Simulation summary

At the PBEsol on HSE06 geometries level, the Hg_Ge defect in diamond-cubic germanium (#227) (at the measured lattice, charge 0, spin 1, about C3v symmetry, nucleus: Ge with 4 Ge at 2.44 to 2.45 Å, 6.24 Å from the atom with the most spin, mean of 3 alike) (remark: the ground state is unsure; probably depends on the cell's size; sensitive to the k-mesh; the isotropic part lacks core polarization) shows an isotropic ⁷³Ge hyperfine constant of -1.27 MHz and a ⁷³Ge dipolar hyperfine constant T (A∥ = a_iso + 2T) of -0.55 MHz.